Calculated properties

Within rev-vdW-DF2, the band of the Si-Si stretch of SiH2 bonded to Si (one mode per cell) at the reacting site after the step Si2H6(g) → Si2H5* + H* (at the two atoms of one dimer (bare Si and bare Si)) on clean Si(001)-2×1 (2.4 nm² cell) (remark: not checked against measurements; the product may have lower forms) is found to have an infrared intensity (per cell, field normal to the surface) of 1.1 km/mol.

The band of the Si-O stretch of OH bonded to Hf and Si (mixed with the motion of the slab's own bonds; one mode per cell) at the reacting site after the step O-H* + Hf(OMe)4 → O-Hf(OMe)3* + MeOH on Q³ α-cristobalite SiO₂(101) surface (4.9 SiOH nm⁻²) (supercell cross-section 1.6 nm²) was studied in rev-vdW-DF2 (remark: not checked against measurements; the product may have lower forms), where its infrared intensity (per cell, field normal to the surface) equals 56 km/mol.